crystal; space group; functional; n(0); ion-clamped dielectric constant; refractive index at 589 nm; birefringence in the long-wavelength limit; birefringence Δn at 589 nm; Abbe coefficient
barium diselenite; C2/c, No. 15; r²SCAN+rVV10 shifted to the HSE06 gap; 1.93; 3.72; 1.98; 0.144; 0.178; 25